Computed values

rigid-ion Morse (force field) run on (100) ZrTiO4 surface [Pmma], 9.7 Å thick film finished: surface energy σ = 1.70 J/m2
vdW-DF-C09 run on (001) ZrTiSi4 surface [P2/c], 4.3 Å thick film finished: mean density of states in a window of roughly ±0.2 eV centred on EF = 0.509 states/eV per atom
LDA run on (110) NbNiSi surface [F-43m], 3.9 Å thick film finished: mean density of states in a window of roughly ±0.2 eV centred on EF = 1.287 states/eV per atom
PW91 run on MgCdI4, two-dimensional crystal finished: conduction band minimum below the vacuum level = 3.96 eV
PBE run on Sc2InGaAl2N6 [Amm2] finished: density = 5.364 g/cm3, ⟨dNN⟩ = 2.070 Å, a-axis lattice constant = 4.432 Å, unit cell dimension b = 4.436 Å, c = 12.99 Å, mean In–neighbor distance (6 nearest neighbors) = 2.236 Å
rigid-ion Morse (force field) run on ZrSi2GeO8 [P2/m] finished: frequency of the highest optical mode at Γ in the computed cell = 993.6 cm⁻¹, alloy formation enthalpy from the P2/m parent compounds ZrGe3O8 and ZrSi3O8 = 2.873 meV per atom
rSCAN run on MoSTe [R3m], two-dimensional crystal, thickness 1 layer finished: calculated Eg (direct) = 1.486 eV
r²SCAN run on In7Te10 [R32] finished: ΔHf = -0.46 eV atom⁻¹
PET-OMAD-S (machine-learned potential) run on PdAu [R-3m], (11-20) surface, 8.4 Å film finished: surface energy σ = 1.61 J/m2
PET-OMAD-S (machine-learned potential) run on AgCu2Sn [Pmn21] finished: V/N = 15.3 Å³/atom
rev-vdW-DF2 run on TiMoS2Te2 [P-6m2] (remark: doubtful) finished: mean density of states in a window of roughly ±0.4 eV centred on EF = 0.597 states/eV per atom
SevenNet-l3i5+D3(BJ) (machine-learned potential) run on (110) rutile GeO2 surface, 12.7 Å thick film finished: surface energy σ = 1.20 J/m2
AM05 run on (100) LaNi2Ge2 surface [I4/mmm], 8.3 Å thick film finished: surface energy σ = 1.51 J/m2
PW91 run on (100) PtPdSi surface [I-4m2], 10.2 Å thick film finished: mean density of states in a window of roughly ±0.2 eV centred on EF = 0.375 states/eV per atom
r²SCAN run on (100) Sc3RuC4 surface [Immm], 8.2 Å thick film finished: work function = 3.58 eV
PBEsol run on B3AlP4 [P-4m2], neutral P vacancy (V_P) (next to 2 B), supercell of 32 atoms finished: largest host-atom relaxation distance = 0.394 Å